First-principles data

Calculations on an O atom (neighbours Ga at 1.81 Å (which has 4 O), Zn at 1.94 Å (5 O), Zn at 1.99 Å (3 O); 2.85 Å from the defect) at an O vacancy (charge 0; the missing O was bonded to 1 In, 1 Ga and 1 Zn; nearest metals In at 1.7 Å, Zn at 2.0 Å, Ga at 2.1 Å, Zn at 2.8 Å and Ga at 3.1 Å) in amorphous InGaZnO4 (cooled at 3 K/ps) with HSE06 on r2SCAN geometries (remark: such values missed their lab check; a learned potential made the glass; it may ionize in a larger cell) yield a ¹⁷O QCC (C_Q) of 4.82 MHz and a quadrupolar asymmetry parameter η<sub>Q</sub> of 0.60.